TiSi (titanium silicide) (space group Cmmm), under uniaxial strain of -2.4% in the [001] direction by PBEsol => lattice constant a 3.641 Å, lattice constant b 4.173 Å, lattice constant c 3.699 Å, density 4.489 g/cm³, mean distance to the nearest neighbour 2.595 Å, shortest distance from Si to its first shell of neighbours 2.595 Å; vs experiment: unstrained TiSi (Pnma): density = 4.21 g/cm³ (X-ray)
monoclinic CsH2PO4 (space group P2_1/m), +1.5% biaxial strain in (001), no Poisson relaxation by PBE => energy relative to the unstrained cell 0.706 meV/atom, mean in-plane stress, positive in tension 0.823 GPa